DFT results

[DLPNO-CCSD(T)/CBS//B3LYP-D4 plus ωB97M-V/SMD solvation] Si–Si bond scission by HF2⁻ in water for the silicon model cluster SiF3–SiH3, 3 added explicit waters, c(etchant) = 1 mol/L, along the associative path (remark: this method missed its lab check): Gibbs energy of the reactant complex relative to the separated reactants (25 °C) = 20.1 kJ/mol, Gibbs energy of the first intermediate relative to the separated reactants (adduct, 25 °C) = -9.3 kJ/mol, Gibbs energy of the second transition state relative to the separated reactants (Si-F forms and H transfer, 25 °C) = 17.9 kJ/mol, Gibbs energy of the second intermediate relative to the separated reactants (adduct, 25 °C) = 6.6 kJ/mol, Gibbs energy of the third transition state relative to the separated reactants (Si-Si breaks and H transfer, 25 °C) = 57.4 kJ/mol, Gibbs energy of the product complex relative to the separated reactants (25 °C) = -154.7 kJ/mol